When an In atom (bonded to 6 O and 1 H; to 7 O without the defect; 2.02 Å from the defect) at an O vacancy holding one H (charge +1; as H on metal; the missing O was bonded to 3 In and 1 Zn; nearest metals In at 2.1 Å, In at 2.1 Å, In at 2.5 Å, Zn at 2.7 Å and Ga at 3.1 Å) in melt-quenched amorphous InGaZnO₄ (quench rate 3 K/ps) is calculated with LAK on r²SCAN geometries (remark: such values missed their lab check, which had only other elements; a learned potential made the glass), the ¹¹⁵In C_Q is -72 MHz.